Simulation summary

[r²SCAN] Ca4TeSF4 (space group No. 65): mean distance from S to its 20 nearest neighbours = 3.516 Å